Q: What does the study of a defect (r2SCAN+rVV10, against HSE06's band edges, with one trapped carrier's self-interaction removed) give for silver replacing cadmium (Ag_{Cd}) in Cd₅Se₄S [No. 156]?
A: The defect's formation energy in mid-gap, under the growth that favours it is 0.56 eV.

Task: estimate the the study of a defect (r2SCAN, against HSE06's band edges) result for nickel replacing copper (Ni_{Cu}) in Cu₃In₂GaSe₆ [No. 5].
Answer: defect's formation energy in mid-gap, under the growth that favours it 0.34 eV

Q: What does the study of a defect (r2SCAN+rVV10, against HSE06's band edges) give for gallium replacing germanium (Ga_{Ge}) in Ge₄SiSe₆ [No. 9]?
A: The defect's formation energy in mid-gap, under the growth that favours it is 0.48 eV.

Q: What does the study of a defect (r2SCAN+rVV10, against HSE06's band edges) give for a hydrogen interstitial defect (Hᵢ) in Sb₄Se₃S₃ [No. 26]?
A: The defect's formation energy in mid-gap, under the growth that favours it is 0.76 eV.